Sc3In2N5 (Immm); SevenNet-0 (machine-learned potential) (remark: without LO-TO splitting); highest zone-center phonon: 534 cm⁻¹
Mo2C (Pbcn), +1% biaxial strain in the (100) plane; HSE06; volume: 12.3 Å³ per atom